First-principles data

With HSE06 on r2SCAN geometries, we obtain for a Zn atom (bonded to 4 O; 3.88 Å from the defect) at an O vacancy (charge +2; the missing O was bonded to 2 In and 1 Ga; nearest metals In at 2.1 Å, In at 2.3 Å, Ga at 2.7 Å, Ga at 3.3 Å and Ga at 3.9 Å) in low-density a-InGaZnO<sub>4</sub> model with ρ = 4.75 g·cm⁻³ (remark: such values missed their lab check; a learned potential made the glass) a ⁶⁷Zn quadrupolar coupling constant C_Q of -27.3 MHz.